Simulation summary

## HfTiPdCu(110) (P4mm), thickness t = 6.8 Å
r²SCAN results
nearest-neighbor distance averaged over all atoms: 2.609 Å
z_max − z_min of the slab's atomic positions: 4.588 Å
shortest interatomic distance d_min: 2.510 Å

## Ti3Nb2Ru5(110) (P2/m), thickness t = 5.6 Å
r²SCAN results
nearest-neighbor distance averaged over all atoms: 2.491 Å
z_max − z_min of the slab's atomic positions: 4.638 Å
shortest interatomic distance d_min: 2.452 Å

## PbSn4S5(100) (I4), thickness t = 18.3 Å
HSE results
nearest-neighbor distance averaged over all atoms: 2.602 Å
z_max − z_min of the slab's atomic positions: 17.52 Å
shortest interatomic distance d_min: 2.548 Å

## h-BN (P63/mmc), sheet, 3 layers
r2SCAN+rVV10 results
nearest-neighbor distance averaged over all atoms: 1.445 Å
vertical distance between the top and bottom atoms: 6.565 Å
mean interlayer spacing ⟨d⟩: 3.281 Å

## Ti2NbB4(010) (Immm), thickness t = 8.1 Å
r²SCAN results
nearest-neighbor distance averaged over all atoms: 2.009 Å
z_max − z_min of the slab's atomic positions: 6.564 Å
shortest interatomic distance d_min: 1.768 Å

## Sc5As4Se (Immm), (010) surface, 5.4 Å film
r²SCAN results
nearest-neighbor distance averaged over all atoms: 2.692 Å
z_max − z_min of the slab's atomic positions: 3.128 Å
shortest interatomic distance d_min: 2.663 Å

## In2HfO5, (001)-oriented film, ca. 11 Å thick, in the ordered crystal's own setting, outermost In sites occupied by Ga
GGA-PBEsol results
nearest-neighbor distance averaged over all atoms: 1.968 Å
vertical distance between the top and bottom atoms: 8.337 Å
minimum distance d_min from a substitution site to any atom in the rest of the slab: 1.775 Å

## Sr2Au(001) (Pnnm), thickness t = 4.5 Å
r²SCAN results
nearest-neighbor distance averaged over all atoms: 3.015 Å
z_max − z_min of the slab's atomic positions: 2.101 Å
shortest interatomic distance d_min: 3.015 Å

## SnPt2O6 (C2/m), 2D form, 1-layer-thick film
HSE06+D3 results
nearest-neighbor distance averaged over all atoms: 2.022 Å
vertical distance between the top and bottom atoms: 1.958 Å
a-axis lattice constant: 3.125 Å
cell length b: 16.20 Å

## Hf4CoAg(110) (P4/mmm), thickness t = 4.5 Å
GGA-PBEsol results
nearest-neighbor distance averaged over all atoms: 2.611 Å
z_max − z_min of the slab's atomic positions: 2.140 Å
shortest interatomic distance d_min: 2.439 Å

## Ag2GeSSe2 (Cmc21), (010) surface, 7.1 Å film
HSE results
nearest-neighbor distance averaged over all atoms: 2.365 Å
z_max − z_min of the slab's atomic positions: 4.632 Å
shortest interatomic distance d_min: 2.106 Å

## In3Ga2PSb4 (Imm2), (010) surface, 8.8 Å film
r²SCAN results
nearest-neighbor distance averaged over all atoms: 2.670 Å
z_max − z_min of the slab's atomic positions: 7.908 Å
shortest interatomic distance d_min: 2.494 Å